Within LAK on r²SCAN geometries, As-doped 3C-SiC (F-43m) with 6.25% of the C sites substituted (3.0×10²¹ cm⁻³) (neutral dopants arranged periodically, fixed undoped r2SCAN cell, without spin-orbit interaction) (remark: not checked against measurements) is found to have an E<sub>F</sub> − E<sub>CBM</sub> of the pure host at equal electron concentration with a homogeneous compensating background charge of 0.952 eV.
Within LAK on r²SCAN geometries, β-Ga2O3 (C2/m) with Cl on 1.67% of the O sites (9.5×10²⁰ cm⁻³) (periodic array of neutral dopants, site beside 3 Ga (1 of them tetrahedral), at the undoped r2SCAN lattice, no spin-orbit coupling) (remark: not checked against measurements) is found to have an E<sub>F</sub> − E<sub>C</sub> of 1.015 eV.
Ge (Fd-3m) with Te on 1.85% of the Ge sites (8.1×10²⁰ cm⁻³) (periodic array of neutral dopants, at the undoped r2SCAN lattice, no spin-orbit coupling, conduction band edge taken at L) was studied in HSE06 on r²SCAN geometries (remark: not checked against measurements; the sampled k-points may miss some valleys), where its E<sub>F</sub> − E<sub>CBM</sub> of the pure host at equal electron concentration with a homogeneous compensating background charge equals 0.566 eV.
Within LAK on r²SCAN geometries, Si3Ge (P-4m2) with Sb on 0.694% of the Si sites (2.5×10²⁰ cm⁻³) (ordered alloy, periodic array of neutral dopants, site beside 2 Si and 2 Ge, at the undoped r2SCAN lattice, site symmetry mm2, no spin-orbit coupling) (remark: not checked against measurements; another form is close in energy, and other methods may prefer it; the sampled k-points may miss some valleys) is found to have an E<sub>F</sub> − E<sub>CBM</sub> of the pure host at equal electron concentration with a homogeneous compensating background charge of 0.225 eV.
Within HSE06 on r²SCAN geometries, F-43m InP with [Se_P] = 1.2×10²¹ cm⁻³ (6.25% of P sites) (periodic impurity array (q = 0), undoped r2SCAN+rVV10 latt. params., w/o SOC) (remark: not checked against measurements; the sampled k-points may miss some valleys) is found to have an E<sub>F</sub> − E<sub>C</sub> of 1.100 eV.
Within LAK on r²SCAN geometries, In-substituted ZnO (P63mc, Zn-site dopant fraction 6.25%, dopant concentration 2.6×10²¹ cm⁻³) (neutral dopants arranged periodically, fixed undoped r2SCAN cell, without spin-orbit interaction) (remark: not checked against measurements) is found to have an E<sub>F</sub> − E<sub>CBM</sub> of the pure host at equal electron concentration with a homogeneous compensating background charge of 1.746 eV.
silicon (space group Fd-3m) with a substitutional bismuth concentration of 1.5×10²¹ atoms/cm³ (3.12 at.%) (neutral dopants arranged periodically, fixed undoped r2SCAN cell, without spin-orbit interaction) was studied in TASK on r²SCAN geometries (remark: not checked against measurements), where its E<sub>F</sub> relative to the CB edge (undoped host, rigid bands, equal number of added electrons) equals 0.361 eV and its N(E<sub>F</sub>) of the undoped host with rigid bands filled to the same electron concentration equals 7.6e+21 per eV per cm³.
Ti-substituted ZnO (P63mc, Zn-site dopant fraction 6.25%, dopant concentration 2.6×10²¹ cm⁻³) (neutral dopants arranged periodically, fixed undoped r2SCAN cell, without spin-orbit interaction) was studied in HSE06 on r²SCAN geometries (remark: not checked against measurements), where its E<sub>F</sub> − E<sub>CBM</sub> of the pure host at equal electron concentration with a homogeneous compensating background charge equals 1.854 eV.
Within LAK on r²SCAN geometries, 4H-SiC (P63mc) doped with arsenic to 1.3×10²¹ cm⁻³ (2.78% of the carbon sites) (periodic neutral impurity centers of 3m symmetry, hexagonal site with a first shell of 4 Si, pristine r2SCAN lattice vectors, non-SOC calculation) (remark: not checked against measurements; another form is close in energy, and other methods may prefer it) is found to have an E<sub>F</sub> − E<sub>C</sub> of 0.311 eV.
Within r²SCAN, the P42/mnm phase of SnO<sub>2</sub> containing 1.7×10²¹ tantalum atoms per cm³ in place of 6.25% of its tin atoms (neutral dopants arranged periodically, fixed undoped r2SCAN cell, without spin-orbit interaction) (remark: not checked against measurements) is found to have an E<sub>F</sub> relative to the CB edge (undoped host, rigid bands, equal number of added electrons) of 1.580 eV and a N(E<sub>F</sub>) of the undoped host with rigid bands filled to the same electron concentration of 2.3e+21 per eV per cm³.
B-substituted ZnO (P63mc, Zn-site dopant fraction 6.25%, dopant concentration 2.6×10²¹ cm⁻³) (neutral dopants arranged periodically, fixed undoped r2SCAN cell, without spin-orbit interaction) was studied in LAK on r²SCAN geometries (remark: not checked against measurements), where its E<sub>F</sub> − E<sub>CBM</sub> of the pure host at equal electron concentration with a homogeneous compensating background charge equals 1.746 eV.
Within HSE06 on r²SCAN geometries, ZnO (P63mc) with Al on 2.08% of the Zn sites (8.8×10²⁰ cm⁻³) (periodic array of neutral dopants, at the undoped r2SCAN lattice, no spin-orbit coupling) (remark: not checked against measurements) is found to have an E<sub>F</sub> relative to the CB edge (undoped host, rigid bands, equal number of added electrons) of 1.011 eV and a N(E<sub>F</sub>) of the undoped host with rigid bands filled to the same electron concentration of 1.7e+21 per eV per cm³.
hafnium-doped β-Ga<sub>2</sub>O<sub>3</sub> (C2/m) at a doping level of 9.5×10²⁰ cm⁻³ (2.5% of the gallium sites) (charge-neutral periodic doping, site bonded to 6 oxygen atoms, cell fixed to the undoped r2SCAN lattice, no spin-orbit interaction) was studied in r²SCAN (remark: not checked against measurements), where its E<sub>F</sub> − E<sub>CBM</sub> of the pure host at equal electron concentration with a homogeneous compensating background charge equals 1.046 eV.
Within TASK on r²SCAN geometries, the P42/mnm phase of SnO<sub>2</sub> in which tantalum substitutes for 2.08% of the tin atoms (5.7×10²⁰ dopants per cm³) (neutral dopants arranged periodically, fixed undoped r2SCAN cell, without spin-orbit interaction) (remark: not checked against measurements) is found to have an E<sub>F</sub> − E<sub>C</sub> of 0.808 eV.
W-doped InGaZnO<sub>4</sub> (R3m, 25% of In sites substituted, 3.1×10²¹ cm⁻³) (Ga and Zn ordered into separate layers, periodic impurities in the neutral charge state, lattice vectors from r2SCAN before doping, SOC off) was studied in r²SCAN (remark: not checked against measurements; dopant states pin the Fermi level, so the carrier count is an estimate), where its E<sub>F</sub> relative to the CB edge (undoped host, rigid bands, equal number of added electrons) equals 0.913 eV and its N(E<sub>F</sub>) of the undoped host with rigid bands filled to the same electron concentration equals 1.3e+21 per eV per cm³.
Within LAK on r²SCAN geometries, InGaZnO<sub>4</sub>:Ta (R3m) at a doping concentration of 7.7×10²⁰ cm⁻³ (6.25% of In replaced) (Ga and Zn ordered into separate layers, periodic impurities in the neutral charge state, lattice vectors from r2SCAN before doping, SOC off) (remark: not checked against measurements) is found to have an E<sub>F</sub> relative to the CB edge (undoped host, rigid bands, equal number of added electrons) of 1.387 eV and a N(E<sub>F</sub>) of the undoped host with rigid bands filled to the same electron concentration of 2.2e+21 per eV per cm³.
Sc-doped InGaZnO<sub>4</sub> (R3m, 25% of Zn sites substituted, 3.1×10²¹ cm⁻³) (Ga and Zn ordered into separate layers, periodic impurities in the neutral charge state, lattice vectors from r2SCAN before doping, SOC off) was studied in TASK on r²SCAN geometries (remark: not checked against measurements), where its E<sub>F</sub> − E<sub>CBM</sub> of the pure host at equal electron concentration with a homogeneous compensating background charge equals 1.933 eV.
SiGe (F-43m) at a substitutional Sb doping level of 3.7×10²⁰ cm⁻³ (Si-site dopant fraction x = 1.56%) (ordered alloy, neutral dopants in a periodic supercell, undoped r2SCAN lattice parameters, without SOC) was studied in LAK on r²SCAN geometries (remark: not checked against measurements), where its E<sub>F</sub> − E<sub>CBM</sub> of the pure host at equal electron concentration with a homogeneous compensating background charge equals 0.145 eV.
Within HSE06 on r²SCAN geometries, InGaZnO4 (R3m) with Ta on 25% of the In sites (3.1×10²¹ cm⁻³) (crystal with Ga and Zn in separate layers, periodic array of neutral dopants, at the undoped r2SCAN lattice, no spin-orbit coupling) (remark: not checked against measurements) is found to have an E<sub>F</sub> relative to the CB edge (undoped host, rigid bands, equal number of added electrons) of 2.006 eV and a N(E<sub>F</sub>) of the undoped host with rigid bands filled to the same electron concentration of 3.2e+21 per eV per cm³.
the P42/mnm phase of SnO<sub>2</sub> containing 1.1×10²¹ arsenic atoms per cm³ in place of 4.17% of its tin atoms (neutral dopants arranged periodically, fixed undoped r2SCAN cell, without spin-orbit interaction) was studied in LAK on r²SCAN geometries (remark: not checked against measurements), where its E<sub>F</sub> − E<sub>CBM</sub> of the pure host at equal electron concentration with a homogeneous compensating background charge equals 1.253 eV.
Within HSE06 on r²SCAN geometries, 3C-SiC (F-43m) with P on 3.12% of the Si sites (1.5×10²¹ cm⁻³) (periodic array of neutral dopants, at the undoped r2SCAN lattice, no spin-orbit coupling) (remark: not checked against measurements) is found to have an E<sub>F</sub> relative to the CB edge (undoped host, rigid bands, equal number of added electrons) of 0.658 eV and a N(E<sub>F</sub>) of the undoped host with rigid bands filled to the same electron concentration of 3.9e+21 per eV per cm³.
Within TASK on r²SCAN geometries, SiGe (F-43m) with Sb on 6.25% of the Si sites (1.5×10²¹ cm⁻³) (ordered alloy, periodic array of neutral dopants, at the undoped r2SCAN lattice, no spin-orbit coupling) (remark: not checked against measurements) is found to have an E<sub>F</sub> relative to the CB edge (undoped host, rigid bands, equal number of added electrons) of 0.369 eV and a N(E<sub>F</sub>) of the undoped host with rigid bands filled to the same electron concentration of 6.4e+21 per eV per cm³.
InGaZnO<sub>4</sub>:Hf (R3m) at a doping concentration of 7.7×10²⁰ cm⁻³ (6.25% of Zn replaced) (Ga and Zn ordered into separate layers, periodic impurities in the neutral charge state, lattice vectors from r2SCAN before doping, SOC off) was studied in TASK on r²SCAN geometries (remark: not checked against measurements), where its E<sub>F</sub> − E<sub>C</sub> equals 1.323 eV.
Within HSE06 on r²SCAN geometries, InP (F-43m) at a substitutional Te doping level of 7.3×10²⁰ cm⁻³ (P-site dopant fraction x = 3.7%) (periodic impurity array (q = 0), undoped r2SCAN+rVV10 latt. params., w/o SOC) (remark: not checked against measurements) is found to have an E<sub>F</sub> relative to the CB edge (undoped host, rigid bands, equal number of added electrons) of 1.006 eV and a N(E<sub>F</sub>) of the undoped host with rigid bands filled to the same electron concentration of 4.7e+21 per eV per cm³.